First-principles data

1. Zn₃MgS₃Te (space group P3m1), at the lattice parameters of CdZn₃S₃Te: GW (G0W0 from HSE06) theoretical direct band gap 1.634 eV
2. Ag₂AuPt (space group R3m): GGA-PBEsol unit cell dimension a 2.812 Å, cell length c 28.34 Å, mass density 15.61 g/cm3, mean nearest-neighbour distance 2.812 Å
3. In₄Pd₃Ir (space group P4/mmm): r²SCAN ρ(300 K) 12.1 uOhm cm
4. RbKAuBi (space group Ama2): r²SCAN (remark: without LO-TO splitting) top zone-centre optical mode 149 1/cm
5. AlRu₃Sc₂ (space group Cmmm): HSE theoretical band gap Eg 0.00 eV
6. Al₂Hg (space group Fm3̄m): HSE12+SOC theoretical band gap Eg 0.00 eV
7. ordered GaAs₀.₈Sb₀.₂ (space group R3m), external pressure of 3 GPa: r²SCAN atomic volume 23.0 Å3/atom
8. Cu₂MgCa₃ (space group P4/mmm): DFT-LDA average DOS within approximately ±0.4 eV of the Fermi level 0.745 states/eV per atom
9. AlAuS₂ (space group P2/c), +1.5% [001] uniaxial strain: HSE atomic volume 19.0 Å3/atom
10. HfPt2O6 (space group P-31m): r²SCAN theoretical direct band gap 2.012 eV
11. Nb₂PbO₆ (space group C2/m), (001)-plane biaxial strain: +3%, cell clamped out of plane: MACE-MPA-0 (machine-learned potential) energy difference ΔE with respect to the unstrained lattice 19.96 meV/atom, average in-plane stress (tensile positive) 6.505 GPa
12. TaZrAs₂ (space group P6̄m2): r²SCAN heat of formation -0.81 eV/atom
13. Ni₄LiSb (space group F4̄3m): GGA-PBEsol atomic volume 12.5 Å3/atom
14. AlB2-type TiB₂ (space group P6/mmm), ε = -2.25% along [112̄0], all other strain components zero: WC average DOS within approximately ±0.2 eV of the Fermi level 0.133 states/eV per atom
15. GaRhRuHf (space group F4̄3m): HSE wavenumber of the lowest-lying optical phonon at the Brillouin zone centre (negative if imaginary) 178.1 1/cm
16. ordered Ba₀.₅Ca₀.₅Si₂ (space group I4̄m2): PET-OMat-S (machine-learned potential) wavenumber of the lowest-lying optical phonon at the Brillouin zone centre (negative if imaginary) 109.2 1/cm
17. Zr₂HfSiO₈ (space group I4̄2m), external pressure of 10 GPa: CAM-B3LYP theoretical band gap Eg 9.15 eV
18. AlTa₄Ge (space group I422): MS-B86bl average DOS within approximately ±0.4 eV of the Fermi level 0.613 states/eV per atom
19. CuNa₂RbO₂ (space group I4/mmm), at the lattice parameters of CsNa₂CuO₂: LC-ωPBE theoretical band gap Eg 8.47 eV
20. AlCd₂AuSe₄ (space group I4̄2m), at the lattice parameters of AgCd₂AlSe₄: N12 wavenumber of the lowest-lying optical phonon at the Brillouin zone centre (negative if imaginary) 11.33 1/cm
21. In5P2AsBi2 (space group R3m): GGA-PBEsol atomic volume 30.6 Å3/atom
22. FeGe₂ (space group I4/mcm), (110) biaxial strain, ε = +1.6%: GGA-PBEsol atomic volume 14.0 Å3/atom
23. ordered MgSe₀.₅Te₀.₅ (space group I4̄2d), (001) biaxial strain, ε = -2.4%: GGA-PBEsol wavenumber of the lowest-lying optical phonon at the Brillouin zone centre (negative if imaginary) 53.83 1/cm, mean clamped-ion dielectric constant 5.292, n_avg (long-wavelength limit, mean over directions) 2.300, Δn (ne − no) 0.019
24. TiZrHfTeS₅ (space group P1): HSE06+D3(BJ) heat of formation -1.61 eV/atom